{"formula": "Hf2TiNbN4", "sg": "I-4m2", "xc": "MACE-MPA-0 (machine-learned potential)", "bulk modulus [GPa]": 278}
{"formula": "TaIrSi", "sg": "No. 11", "case": "substitutional bismuth impurity at the silicon site (next to 5 Ir and 4 Ta), 1 in every 12 substituted", "xc": "HSE", "density of states within about 0.4 eV of the Fermi level [states/eV per atom]": 0.245}
{"formula": "Sc3AgAl3Ge2", "sg": "No. 189", "xc": "GGA-PBEsol", "bulk modulus [GPa]": 98}
{"formula": "MnAuAg (100)", "sg": "No. 107", "case": "film 8.3 angstroms in thickness", "xc": "GGA-PBEsol", "computed band gap [eV]": 0.00}
{"formula": "Cd3Hg2SeTe4 (100)", "sg": "No. 44", "case": "film 4.6 angstroms in thickness", "xc": "GGA-PBEsol", "electron affinity [eV]": 3.76}
{"formula": "Cs2WOBr3Cl2", "sg": "Fmm2", "xc": "PET-MAD-S 1.6 (machine-learned potential)", "transverse speed of sound in a polycrystal [km/s]": 1.169, "elastic Debye temperature [K]": 121.1}
{"formula": "CaScPt2Ga2 (11-20)", "sg": "No. 164", "case": "film 4.4 angstroms in thickness", "xc": "HSE12s", "remark": "doubtful: it includes the strain energy of another functional's geometry", "surface energy [J/m2]": 1.33}
{"formula": "full-Heusler Co2FeSi", "case": "substitutional zirconium impurity at the cobalt site, 1 in every 16 substituted", "xc": "HSE", "substitution energy [eV]": 3.26}
{"formula": "MoCr2", "sg": "No. 194", "case": "neutral antisite chromium on the molybdenum sublattice, supercell size: 36 atoms", "xc": "GGA-PBEsol", "density of states within about 0.4 eV of the Fermi level [states/eV per atom]": 1.333, "spin polarisation near the Fermi level [%]": 1.20, "net spin moment of the cell [μB]": 2.857, "largest spin moment on one atom [μB]": 1.795}
{"formula": "YbCrO3", "sg": "Pnma", "case": "F substituting for O (5-fold site), 1 in 24", "xc": "r²SCAN", "remark": "4f levels left out; 4f moments left out", "net spin moment of the cell [μB]": 25, "largest spin moment on one atom [μB]": 3.107}
{"formula": "ZnGa2O4", "sg": "No. 141", "case": "substitutional silver impurity at the gallium site, 1 in every 8 substituted", "xc": "r²SCAN", "lattice constant a [Å]": 5.948, "lattice constant c [Å]": 8.408, "mean distance from the doped site to its 6 nearest neighbours [Å]": 2.149, "change in volume per atom [%]": 2.254}
{"formula": "BaBi2O6 (10-11)", "sg": "No. 162", "case": "film 7.4 angstroms in thickness", "xc": "GGA-PBEsol", "electron affinity [eV]": 5.27}
{"formula": "WPdNi4", "sg": "F-43m", "xc": "GGA-PBEsol", "density of states within about 0.4 eV of the Fermi level [states/eV per atom]": 0.833}
{"formula": "PdZrAs2 (100)", "sg": "No. 129", "case": "film 9.7 angstroms in thickness", "xc": "r²SCAN", "density of states within about 0.2 eV of the Fermi level [states/eV per atom]": 0.512}
{"formula": "RhPt8Al2", "sg": "C2/m", "case": "(100) surface, 13.3 Å film", "xc": "HSE", "work function [eV]": 4.91}
{"formula": "Rb2LiRhH6", "sg": "No. 164", "xc": "GGA-PBEsol", "elastic constant C33 [GPa]": 60.72, "elastic constant C44 [GPa]": 4.50, "Poisson's ratio (Hill average)": 0.247}
{"formula": "MoSeTe", "sg": "No. 58", "case": "nanosheet, 2-layer-thick film", "xc": "HSEsol", "ionization energy [eV]": 5.38}
{"formula": "PdNi2Sn4 (001)", "sg": "No. 12", "case": "film 15.2 angstroms in thickness", "xc": "HSE", "computed band gap [eV]": 0.00}
{"formula": "AgBi2S3F", "sg": "P21/m", "case": "(010) surface, 5.9 Å film", "xc": "r²SCAN", "computed band gap [eV]": 1.12}
{"formula": "Ti2GaN MAX phase", "case": "substitutional lead impurity at the titanium site, 1 in every 16 substituted", "xc": "r²SCAN", "substitution energy [eV]": 5.28}
{"formula": "Sn2Ge2Si3", "sg": "No. 8", "case": "substitutional gallium impurity at the silicon site (site 4 of 6), 1 in every 18 substituted", "xc": "HSE", "computed widest gap near the Fermi level [eV]": 0.348, "computed gap between filled and empty levels [eV]": 0.000}
{"formula": "Co4ZnGa3 (10-10)", "sg": "No. 166", "case": "film 3.5 angstroms in thickness", "xc": "HSE", "net magnetic moment [μB/atom]": 0.79}
{"formula": "TiNbMo2Al12", "sg": "No. 139", "case": "neutral missing aluminum atom (next to 8 Al and 4 Mo), supercell size: 32 atoms", "xc": "HISS", "density of states within about 0.4 eV of the Fermi level [states/eV per atom]": 0.172}
{"formula": "CaMg2Ti2O7", "sg": "Imm2", "case": "neutral Ti vacancy, 24-atom cell, from the pure elements", "xc": "r²SCAN", "formation energy [eV]": 15.23}
{"formula": "IrSn", "sg": "No. 164", "case": "substitutional zinc impurity at the tin site, 1 in every 18 substituted", "xc": "GGA-PBEsol", "remark": "doubtful", "substitution energy [eV]": 1.41}
{"formula": "RbCuCl3", "sg": "No. 139", "xc": "r2SCAN+SOC", "remark": "doubtful: it includes the strain energy of another functional's geometry", "formation energy [eV/atom]": -1.38}
{"formula": "Ag2Sn", "sg": "I4/mmm", "case": "(100) surface, 5.5 Å film", "xc": "HSE", "remark": "doubtful: it includes the strain energy of another functional's geometry", "surface energy [J/m2]": 0.62}
{"formula": "Mg3V2O8 (0001)", "sg": "No. 166", "case": "film 9.1 angstroms in thickness", "xc": "MS2", "electron affinity [eV]": 5.34}
{"formula": "WMoS2Se2", "sg": "No. 25", "case": "neutral antisite molybdenum on the selenium sublattice (next to 2 Mo and 1 W), supercell size: 24 atoms", "xc": "r²SCAN", "net spin moment of the cell [μB]": 1.98, "largest spin moment on one atom [μB]": 1.790}
{"formula": "CdMgZnS3", "sg": "No. 6", "xc": "GGA-PBEsol", "formation energy [eV/atom]": -0.93}
{"formula": "Hf4GaGeC2", "sg": "No. 187", "xc": "HSE", "computed band gap [eV]": 0.00}
{"formula": "CrNbCN", "sg": "No. 123", "case": "substitutional oxygen impurity at the nitrogen site, 1 in every 8 substituted", "xc": "PBEsol+DMFT", "largest lasting moment of a d shell in the paramagnet [μB]": 2.843, "largest instantaneous moment of a d shell [μB]": 3.174}